Crystal, Case, Method, Remark, Optical dielectric constant along the a axis, Optical dielectric constant along the b axis, ε^∞_cc
TiO2 with a rutile-type crystal structure, "(001) film biaxially strained by -1%, space group P42/mnm, indexed on the ideal rutile cell with a ≤ b", DFT-LDA, the same calculation in PBEsol on the r2SCAN+rVV10 structure missed its lab check, 7.54, 7.54, 8.80